First-principles data

Crystal	Case	Theory	Remark	Shortest bond from adsorbate Cl to surface Ta [Å]	Shortest bond from adsorbate B to surface N [Å]	Largest change in B-Cl bond length on adsorption [Å]
BCl3 on a distorted clean cubic TaN(100) surface	adsorbed as the whole molecule, 0.65 per square nanometre	r2SCAN+rVV10	distant slab atoms move, so it may depend on the cell's size; the thin slab distorts; the surface is metastable, as it has a lower form; a bond of the surface opens	2.60	1.48	0.220